Calculated properties

At the DFT-LDA level, antipolar Pbca Hf0.5Zr0.5O2 co-doped with 3.12% La and 3.12% Ga on the cation sublattice and charge-compensated by 1.56% vacancies on the O sublattice (relaxed lattice parameters and positions (zero stress), one Hf15Zr15LaGaO63 SQS, no configurational averaging) (remark: not checked against measurements) shows an energy relative to the polar Pca21 phase of -18.0 meV per formula unit.